DFT results

1. Sn2P2S6 [P-1]: HSE06 hybrid DFT computed smallest direct band-gap energy Eg,dir 2.81 eV
2. triclinic Cd2K11Sb5 [No. 2]: HSE06 hybrid DFT computed Eg 1.21 eV
3. BaSmMn2O5 [P4/mmm]: HSE06 hybrid DFT atomic volume 13.3 Å^3/atom
4. BaCa2 [I4/mmm]: r2SCAN meta-GGA atomic volume 50.8 Å^3/atom